tetragonal KNaSmNbO5(100) in P4/nmm, tetragonal, 5.6 Å thick layer / PBEsol / γ_surf 0.74 J/m2
tetragonal ScPd5Ag2(100) in I4/mmm, tetragonal, 6.0 Å thick layer / r2SCAN / γ_surf 1.55 J/m2
tetragonal RuNi4(110) in I4/m, tetragonal, 11.9 Å thick layer / BLYP (remark: doubtful: it includes the strain energy of another functional's geometry) / γ_surf 1.69 J/m2
monoclinic Y2CrMnO6(010) in P21/c, monoclinic, 11.3 Å thick layer / PBEsol (remark: not the ground state) / γ_surf 1.22 J/m2
tetragonal SrRu2Ge2(101) in I4/mmm, tetragonal, 7.9 Å thick layer / PBEsol / γ_surf 1.77 J/m2
hexagonal NbNi2(10-10) in P63/mmc, hexagonal, 12.3 Å thick layer / r2SCAN / γ_surf 2.51 J/m2
monoclinic TiTaAl2C4(010) in C2/m, monoclinic, 4.6 Å thick layer / PET-OMat-S (machine-learned potential) / γ_surf 2.61 J/m2
hexagonal Zr6CuTe2(10-10) in P-62m, hexagonal, 6.6 Å thick layer / optB88-vdW (remark: doubtful: it includes the strain energy of another functional's geometry) / γ_surf 1.31 J/m2
hexagonal YPt2Al(10-10) in P63/mmc, hexagonal, 11.2 Å thick layer / vdW-DF-cx (remark: doubtful: it includes the strain energy of another functional's geometry) / γ_surf 2.22 J/m2
hexagonal Au2Bi3(0001) in P63/mmc, hexagonal, 13.3 Å thick layer / HSE06 (remark: doubtful: it includes the strain energy of another functional's geometry) / γ_surf 0.51 J/m2
tetragonal V2Pd3(110) in I4/mmm, tetragonal, 5.7 Å thick layer / MACE-MPA-0 (machine-learned potential) / γ_surf 1.89 J/m2
GaAl4As2Sb3 in Cm, (010) surface, 6.3 Å film / PBEsol / γ_surf 0.69 J/m2